[PBE] intermetallic ScZr3Cd4 (space group I4/mmm): spin polarization P of the electric current (P < 0 for minority spin) = 0.0 %